According to rev-vdW-DF2//r²SCAN+rVV10, the reaction O-H* + WF6 → O-WF5* + HF (first ligand exchange) on dried amorphous SiO2, with strained, exposed Si and 1.4 free OH per nm² (1.45 nm² cell) (remark: r2SCAN+rVV10 missed its lab check on barriers; may bind too strongly, as part of the slab is held; one patch of a glass that a learned potential made) has a reaction barrier with respect to the adsorbed initial state of 0.78 eV and an overall energy barrier including desorption (largest rise from any state to a subsequent one) of 0.78 eV.